DFT results

Zr2Ru3Sb2 (space group R3m, #160) by DFT (r2SCAN) -> bulk modulus 180 GPa
Ni3PtZn4 (space group P4/mmm, #123) by DFT (r2SCAN) -> bulk modulus 177 GPa
Li2ZnSeS (space group P3m1, #156) by DFT (r2SCAN) -> bulk modulus 39 GPa
Y3Te4 (space group R-3m) by r2SCAN+rVV10 -> bulk modulus 32 GPa
LaNdRhIrO6 (space group R3, #146) by DFT (r2SCAN) -> bulk modulus 198 GPa
BiSb3Te6 (space group R-3m, #166) by r2SCAN+rVV10 -> bulk modulus 30 GPa [expt.: Bi0.5Sb1.5Te3 (alloy, R-3m): bulk modulus = 43.7 GPa (initial sample before powdering, 4 mass% excess Te, ultrasonic)]
LiYAlB6 (space group Pmma, #51) by DFT (r2SCAN) -> bulk modulus 170 GPa
HfTa8MoGa2 (space group Cccm, #66) by DFT (r2SCAN) -> bulk modulus 188 GPa
Lu2PtC (space group Cmcm, #63) by r2SCAN+rVV10 -> bulk modulus 129 GPa
Fe6GeTe6S2 (space group C222, #21) by DFT (r2SCAN) -> bulk modulus 19 GPa
Mg3Ni20B6 (space group Fm-3m, #225) by DFT (r2SCAN) -> bulk modulus 215 GPa
tungsten sulfide selenide (space group R3m, #160) by r2SCAN+rVV10 -> bulk modulus 56 GPa
KMgHF2 (space group P-3m1) by r2SCAN+rVV10 -> bulk modulus 62 GPa
CaNi2Si2 (space group I4/mmm, #139) by r2SCAN+rVV10 -> bulk modulus 118 GPa
Pb10Hf3Sn7O30 (space group R3) by r2SCAN+rVV10 -> bulk modulus 48 GPa
Nd7Mo7O30 (space group R-3) by r2SCAN+U -> bulk modulus 134 GPa
CuGa2 (space group Fm-3m, #225) by r2SCAN+rVV10 -> bulk modulus 97 GPa
CrVO2(OH)2 (space group C2/m, #12) by r2SCAN+U+rVV10 -> bulk modulus 131 GPa
Cs4K2Ti2O7 (space group P21/c, #14) by DFT (r2SCAN) -> bulk modulus 34 GPa
K2Cu3Se3 (space group P63/mcm, #193) by r2SCAN+rVV10 -> bulk modulus 37 GPa
GaSi2Se (space group P-3m1, #164) by r2SCAN+rVV10 -> bulk modulus 47 GPa
Mn2HS (space group Cmcm) by DFT (r2SCAN) -> bulk modulus 28 GPa
TiAuAl (space group I4mm, #107) by DFT (r2SCAN) -> bulk modulus 141 GPa
Ti4NbN4 (space group P3m1) by DFT (r2SCAN) -> bulk modulus 268 GPa